Simulation summary

w-aluminium nitride, temperature: 500; Boltzmann equation in the hybrid HSE06; mean lattice thermal conductivity at 500 K by the Boltzmann equation in HSE06 158.85 W/(m K); lattice thermal conductivity in its worst direction at 500 K by the Boltzmann equation in HSE06 149.93 W/(m K); ratio of the best direction's lattice thermal conductivity to the worst's at 500 K by the Boltzmann equation in HSE06 1.09; mean width of the phonons, as a share of their frequency, at 500 K by the Boltzmann equation in HSE06 0.39 %; share of the lattice thermal conductivity that is tunnelling between modes at 500 K by the Boltzmann equation in HSE06 0.12 %